## beta-Au2CuAl
r2SCAN results
single-crystal elastic constant C11: 163 GPa
single-crystal elastic constant C12: 150 GPa
single-crystal elastic constant C44: 69.1 GPa

## PdCu4Al5 (P4/mmm)
r2SCAN results
single-crystal elastic constant C11: 152 GPa
single-crystal elastic constant C12: 123 GPa
single-crystal elastic constant C13: 130 GPa
single-crystal elastic constant C33: 203 GPa
single-crystal elastic constant C44: 109 GPa
single-crystal elastic constant C66: 51.6 GPa

## CoPtGe2 (P21/m)
r2SCAN results
single-crystal elastic constant C44: 87.6 GPa
single-crystal elastic constant C55: 111 GPa
single-crystal elastic constant C66: 103 GPa
single-crystal elastic constant C15: 0.1 GPa
single-crystal elastic constant C25: -14.3 GPa
single-crystal elastic constant C35: 5.4 GPa

## Lu2Zn17 (R-3m)
r2SCAN results
single-crystal elastic constant C11: 182 GPa
single-crystal elastic constant C12: 60.8 GPa
single-crystal elastic constant C13: 51.6 GPa
single-crystal elastic constant C33: 190 GPa
single-crystal elastic constant C44: 59.3 GPa
single-crystal elastic constant C14: -3.0 GPa

## YNiZn (Pnma)
r2SCAN results
single-crystal elastic constant C11: 135 GPa
single-crystal elastic constant C12: 78.0 GPa
single-crystal elastic constant C13: 59.7 GPa
single-crystal elastic constant C22: 123 GPa
single-crystal elastic constant C23: 93.6 GPa
single-crystal elastic constant C33: 136 GPa

## K2CoP4O12 (Cc)
r²SCAN+U results
single-crystal elastic constant C46: 1.9 GPa

## Au7Sn (C2/m)
r2SCAN results
single-crystal elastic constant C11: 154 GPa
single-crystal elastic constant C12: 127 GPa
single-crystal elastic constant C13: 120 GPa
single-crystal elastic constant C22: 146 GPa
single-crystal elastic constant C23: 127 GPa
single-crystal elastic constant C33: 147 GPa

## Hg2CdTeSe2 (Cmc21)
r²SCAN+rVV10 results
single-crystal elastic constant C11: 66.7 GPa
single-crystal elastic constant C12: 42.4 GPa
single-crystal elastic constant C13: 35.2 GPa
single-crystal elastic constant C22: 65.6 GPa
single-crystal elastic constant C23: 36.0 GPa
single-crystal elastic constant C33: 78.9 GPa

## Gd3CuGeS7 (P63)
r2SCAN results
single-crystal elastic constant C11: 128 GPa
single-crystal elastic constant C12: 40.7 GPa
single-crystal elastic constant C13: 53.6 GPa
single-crystal elastic constant C33: 77.9 GPa
single-crystal elastic constant C44: 39.4 GPa

## RhIr2Pt (P4mm)
r2SCAN results
single-crystal elastic constant C11: 598 GPa
single-crystal elastic constant C12: 155 GPa
single-crystal elastic constant C13: 225 GPa
single-crystal elastic constant C33: 490 GPa
single-crystal elastic constant C44: 179 GPa
single-crystal elastic constant C66: 146 GPa

## Ni2InGeO6 (P1)
r²SCAN+U results
single-crystal elastic constant C11: 332 GPa
single-crystal elastic constant C12: 159 GPa
single-crystal elastic constant C13: 134 GPa
single-crystal elastic constant C22: 331 GPa
single-crystal elastic constant C23: 131 GPa
single-crystal elastic constant C33: 297 GPa

## Li2ZrF6 (C2/c)
r2SCAN results
single-crystal elastic constant C11: 131 GPa
single-crystal elastic constant C12: 31.3 GPa
single-crystal elastic constant C13: 62.9 GPa
single-crystal elastic constant C22: 117 GPa
single-crystal elastic constant C23: 73.5 GPa
single-crystal elastic constant C33: 122 GPa